Computed values

[Ni(OH)3(H2O)3](aq), S = 1/2 state in an octahedral environment
functional: ωB97M-V/SMD//B3LYP-D4 with 12 explicit outer waters
average total IAO charge on the outer-sphere water molecules: -0.08 e

InGaZnO4 (amorphous, low density, 4.75 g/cm³), O atom (of a hydroxyl; neighbours In at 2.24 Å (which has 6 O), In at 2.25 Å (6 O), In at 2.25 Å (5 O); H at 0.977 Å; 0.98 Å from the defect) at interstitial H (charge +1; as a hydroxyl; nearest metals In at 2.8 Å, In at 2.8 Å, Ga at 2.8 Å, In at 2.9 Å and Ga at 2.9 Å)
functional: HSE06 on r2SCAN geometries
remark: such values missed their lab check; a learned potential made the glass
nuclear quadrupole coupling constant C_Q of ¹⁷O: -5.45 MHz
quadrupolar asymmetry parameter η_Q: 0.38